Formula  Symmetry  System  Method  Result
Y6MgC3S4  R-3m  -  hybrid DFT (HSE06)  net magnetic moment 0.00 μB/atom
orthorhombic scandium arsenate  Cmcm  -  hybrid DFT (HSE06)  computed least direct gap 5.19 eV
tetragonal CoS2Zn(112) surface  P-4m2  -  DFT (r2SCAN)  surface energy 0.71 J/m2
Zn2In3GaO8  R-3m  temperature: 300, bands: hse06, carriers: electrons, doping: 19  strained cells' stresses (r2SCAN)  longitudinal modulus, as AMSET was given it 254 GPa
orthorhombic Ba3FGe2H3Ni2  Imm2  -  DFT (r2SCAN)  formation energy -1.03 eV/atom
hexagonal BaBiK  P63/mmc  -  r2SCAN+rVV10  volume 40.0 Å³/atom
rhombohedral La4Nb4O15Ti  R-3c  -  DFT (r2SCAN)  density 6.28 g/cm³; energy above competing phases 124 meV/atom; cohesive energy 6.90 eV/atom; states at Fermi level 0.38 per eV per atom
MgTi(BO3)2  R-3  (01-12) surface  DFT (r2SCAN)  ionization energy 7.88 eV
La6Ir3O  Cmc21  -  DFT (r2SCAN)  formation energy -1.19 eV/atom
Sr4NiCu3  P-6m2  -  DFT (r2SCAN)  computed band gap 0.00 eV
rhombohedral Cl2Li2Se2Sn  R-3m  -  DFT (r2SCAN)  formation energy -1.33 eV/atom
monoclinic F9O6Y7  Pc  -  hybrid DFT (HSE06)  computed least direct gap 6.54 eV
cubic AuBiSr2  Fm-3m  -  a learned potential, Reuss's bound at 300 K, on a structure that the potential relaxed and DFT didn't  Reuss bulk modulus at 300 K by a learned potential 38.8 GPa
MgCd2As2  P42/nmc  (100) surface  r2SCAN+rVV10  surface energy 0.70 J/m2
monoclinic ordered RbInTe0.5S1.5  C2/c  -  r2SCAN+rVV10 with the gap of HSE06, with independent particles  film's extinction coefficient k at 193 nm 1.68; film's refractive index n at 193 nm 2.28
triclinic Br5CsGe2(101) surface  P1  -  DFT (r2SCAN)  surface energy 0.09 J/m2